the transition state for gas-phase ligand exchange between MoO2F2 and SiH2Cl2 to give MoH(O)2F and SiHCl2F (singlet path) was studied in ωB97X-D3(BJ), where its interatomic distance R(Mo-F) of the cleaving bond equals 2.09 Å, its Mayer bond order of the breaking Mo–F bond equals 0.34, its interatomic distance R(Si-H) of the cleaving bond equals 1.59 Å, its Mayer bond order of the breaking Si–H bond equals 0.57, its bond-forming Mo···H distance equals 1.90 Å and its Mayer bond order between the bond-forming Mo and H atoms equals 0.36.
the gas-phase silylation reaction MoO2F2 + SiHCl3 → MoO2(SiCl3)F + HF was studied in ωB97X-D3(BJ), where its r(Mo–F) of the reacting bond in the first reactant equals 1.84 Å, its MBO of the reacting Mo–F bond in reactant 1 equals 0.82, its Hirshfeld partial charge on the Mo atom of the first reactant equals 1.10 e, its separation between the H and Si atoms of the second reactant's reacting bond equals 1.47 Å and its H–Si Mayer bond order in the second reactant (reacting bond) equals 0.94.
the MoHF5···Al(CH3)2F product complex formed by gas-phase ligand exchange between MoF6 and AlH(CH3)2 (singlet) was studied in ωB97X-D3(BJ), where its r_Mo–F (bond cleaved in the reaction) equals 4.41 Å, its molybdenum-fluorine bond order from Mayer analysis for the bond that the reaction breaks equals 0.00, its r_Al–H (bond cleaved in the reaction) equals 3.88 Å, its aluminum-hydrogen bond order from Mayer analysis for the bond that the reaction breaks equals 0.00, its Mo–H distance (bond formed in the reaction) equals 1.63 Å and its molybdenum-hydrogen bond order from Mayer analysis for the bond that the reaction forms equals 0.87.
Within ωB97X-D3(BJ), the transition state of the gas-phase ligand exchange MoO2F2 + SiH3N(CH3)2 → MoO2(N(CH3)2)F + SiH3F (singlet path) is found to have an interatomic distance R(Mo-F) of the cleaving bond of 2.20 Å, a Mayer bond order of the breaking Mo–F bond of 0.28, an interatomic distance R(Si-N) of the cleaving bond of 2.01 Å, a Mayer bond order of the breaking Si–N bond of 0.59, a bond-forming Mo···N distance of 2.07 Å and a Mayer bond order between the bond-forming Mo and N atoms of 0.67.
Within ωB97X-D3(BJ), the homogeneous gas-phase protolytic reaction between MoO2F2 and HCOOH producing MoO2(HCOO)F and HF is found to have a r(Mo–F) of the reacting bond in the first reactant of 1.84 Å, a MBO of the reacting Mo–F bond in reactant 1 of 0.82, a Hirshfeld partial charge on the Mo atom of the first reactant of 1.10 e, a separation between the H and O atoms of the second reactant's reacting bond of 0.97 Å and a H–O Mayer bond order in the second reactant (reacting bond) of 0.95.
Within ωB97X-V, the transition state of the gas-phase reaction MoOF4 + Si(OH)(CH3)(OSiH3)2 → MoO(OSi(CH3)(OSiH3)2)F3 + HF (singlet path; second reactant: a molecular model of a silanol beside a methyl; surface modeled: a low-k organosilicate) is found to have an interatomic distance R(Mo-F) of the cleaving bond of 2.17 Å, a Mayer bond order of the breaking Mo–F bond of 0.44, an interatomic distance R(H-O) of the cleaving bond of 1.17 Å, a Mayer bond order of the breaking H–O bond of 0.49, a bond-forming Mo···O distance of 2.04 Å and a Mayer bond order between the bond-forming Mo and O atoms of 0.64.
Within ωB97X-D3(BJ), the transition state for gas-phase ligand exchange between MoF6 and Al(C2H5)3 to give Mo(C2H5)F5 and Al(C2H5)2F (singlet path) is found to have an interatomic distance R(Mo-F) of the cleaving bond of 1.93 Å, a Mayer bond order of the breaking Mo–F bond of 0.61, an interatomic distance R(Al-C) of the cleaving bond of 1.99 Å, a Mayer bond order of the breaking Al–C bond of 0.93, a bond-forming Mo···C distance of 3.43 Å and a Mayer bond order between the bond-forming Mo and C atoms of 0.14.
Within ωB97X-D3(BJ), the pre-reactive complex for gas-phase ligand exchange between MoF6 and SiH3N(CH3)2 to give Mo(N(CH3)2)F5 and SiH3F (singlet) is found to have a r_Mo–F (bond cleaved in the reaction) of 1.88 Å, a molybdenum-fluorine bond order from Mayer analysis for the bond that the reaction breaks of 0.84, a r_Si–N (bond cleaved in the reaction) of 1.81 Å, a silicon-nitrogen bond order from Mayer analysis for the bond that the reaction breaks of 0.83, a Mo–N distance (bond formed in the reaction) of 2.36 Å and a molybdenum-nitrogen bond order from Mayer analysis for the bond that the reaction forms of 0.54.